Calculated properties

| Formula | Symmetry | Functional | Shear modulus (Hill average) [GPa] | Young's modulus (Hill average) [GPa] | Elastic constant C11 [GPa] | Elastic constant C12 [GPa] | Elastic constant C13 [GPa] | Elastic constant C33 [GPa] |
|---|---|---|---|---|---|---|---|---|
| CoMn2TiO6 | R3, no. 146 | r2SCAN meta-GGA | 77.15 | 203.8 | 328.7 | 150.1 | 122.0 | 272.1 |